When Zn$_{4}$P$_{2}$SbAs$_{5}$ (space group Cm, no. 8) is calculated with DFT (PBEsol), the mixing energy relative to Zn$_{2}$PSb$_{3}$ and Zn$_{2}$PAs$_{3}$ in the Cmc21 structure is -2.057 meV per atom.